Simulation summary

| crystal | system | method | remark | infrared intensity I⊥ (per cell, field perpendicular to the surface plane) [km/mol] |
|---|---|---|---|---|
| SiO₂ (amorphous, surface OH: 4.1 nm⁻²) | band of the bend of OH bonded to Si (mixed with the Si-O stretch of OH bonded to Si; motion of the slab's own bonds; the lower in wavenumber of 2 such; one mode per cell) at the reacting site before the step O-H* + Si(nPr)Cl3 → O-Si(nPr)Cl2* + HCl, 1.5 nm² cell | DFT-PBEsol | not checked against measurements; one small patch, and a learned potential made the glass; less sure, as it couples to atoms that were held | 21 |
| β-Si₃N₄(0001) surface terminated with 6.0 NH₂ and 6.0 NH per nm² | band of the symmetric N-H stretch of weakly hydrogen-bonded NH2 bonded to Si (9 modes per cell), 1.5 nm² cell | rev-vdW-DF2 | not checked against measurements | 0.7 |
| (001) face of silicon (2×1 structure, rest of the surface covered with H) | band of the Si-H stretch of SiH2 bonded to two Si (the lower in wavenumber of 2 such; one mode per cell) at the reacting site before the step Cl* + H* → HCl(g) (with one atom from each of two neighbouring top atoms that aren't dimerised (SiH-Cl and SiH-H); each site atom also has an outer H), 2.4 nm² cell | DFT-PBEsol | not checked against measurements | 2.9 |
| H-saturated Ge(100)-2×1 (two H per dimer, one on each Ge) | band of the Ge-H stretch of GeH bonded to three Ge (3 modes per cell) at the reacting site after the step Ge-H* + Hf(NMe2)4 → Ge-Hf(NMe2)3* + HNMe2, 1.3 nm² cell | rev-vdW-DF2 | not checked against measurements; the product may have lower forms | 62 |